First-principles data

When cubic Pt3Si7 in Im-3m is calculated with SevenNet-0 (machine-learned potential), the lowest optical phonon at the zone centre (negative if imaginary) is -39.58 cm⁻¹.
We ran PET-OMat-S (machine-learned potential) on matlockite (PbFCl) in P4/nmm and found that its lowest optical phonon at the zone centre (negative if imaginary) is 36.45 cm⁻¹.
We ran PET-OMAD-S (machine-learned potential) on trigonal ordered In0.5Ga0.5Sb in P3m1 (+3% strain along the [1-100] axis, no transverse cell relaxation) and found that its lowest optical phonon at the zone centre (negative if imaginary) is 34.75 cm⁻¹.
We ran PBE on CuAu-ordered Al0.5Ga0.5N and found that its lowest optical phonon at the zone centre (negative if imaginary) is 249.9 cm⁻¹.
When PbSnF2Cl2 in P4mm is calculated with PET-MAD-S 1.6 (machine-learned potential), the lowest optical phonon at the zone centre (negative if imaginary) is -81.07 cm⁻¹.
We ran PET-MAD-S 1.6 (machine-learned potential) on cubic SnP (+4.5% strain along the [001] axis, no transverse cell relaxation) and found that its lowest optical phonon at the zone centre (negative if imaginary) is -155.4 cm⁻¹.
We ran LDA on orthorhombic ordered Ta0.5Nb0.5C in Pmm2 and found that its lowest optical phonon at the zone centre (negative if imaginary) is 119.9 cm⁻¹.
When KRbBi2F8 in P2/m is calculated with PBEsol, the lowest optical phonon at the zone centre (negative if imaginary) is 36.57 cm⁻¹ and the mean electronic relative permittivity is 2.722.